harmonic transition-state theory on RPBE//rev-vdW-DF2 run on reaction Rh(MeCp)(chd)* → Rh(cyclo[C(CH2)CHCHCHCH])(chd)* + H* on Rh(211), chd: 1,3-cyclohexadiene (remark: an adsorbate's ring lies on the surface, and has nearly left its metal) finished: log10 of the forward rate constant in s⁻¹ (200 °C) = 7.7, log10 of the forward rate constant in s⁻¹ (300 °C) = 8.6, log10 of the forward rate constant in s⁻¹ (400 °C) = 9.2
harmonic transition-state theory on r²SCAN+rVV10//rev-vdW-DF2 run on NH3* → NH2* + H* on Ru(0001) precovered with 6.9 CH3/nm², 1.02 nm² cell (remark: the same calculation in rev-vdW-DF2 missed its lab check on clean surfaces' barriers) finished: log10 of the forward rate constant in s⁻¹ (200 °C) = 2.7, log10 of the forward rate constant in s⁻¹ (300 °C) = 4.6, log10 of the forward rate constant in s⁻¹ (400 °C) = 5.9, log10 of the backward rate constant in s⁻¹ (300 °C, per site at unit coverages) = 5.6, log10 of the reaction probability per collision from the gas (300 °C, if the layer doesn't block it) = -4.1
harmonic transition-state theory on optB88-vdW//rev-vdW-DF2 run on reaction MoCp(CO)2(NO)* → Mo(CO)2(NO)* + (Cp)* on Mo(321) precovered with 10.8 NH per nm², 1.67 nm² cell (remark: the same calculation in rev-vdW-DF2 missed its lab check on clean surfaces' barriers; the surface itself rearranges; an adsorbed state may be short-lived; it may split as it lands; the barrier may be far too high, as the path may not begin at the reactant's lowest pose; only an estimate, as no saddle converged; may be too fast, as any rise to the separated fragments isn't counted) finished: log10 of the forward rate constant in s⁻¹ (200 °C) = -10.8, log10 of the forward rate constant in s⁻¹ (300 °C) = -6.7, log10 of the forward rate constant in s⁻¹ (400 °C) = -3.8
harmonic transition-state theory on rev-vdW-DF2 run on dissociation of cyclo[C(CH2CO)CHCHCHCH]* into cyclo[C(CH2)CHCHCHCH]* and CO* on Ir(100) (remark: this method missed its lab check on barriers) finished: log10 of the forward rate constant in s⁻¹ (200 °C) = 6.0, log10 of the forward rate constant in s⁻¹ (300 °C) = 7.5, log10 of the forward rate constant in s⁻¹ (400 °C) = 8.5, log10 of the backward rate constant in s⁻¹ (300 °C, per site at unit coverages) = -2.9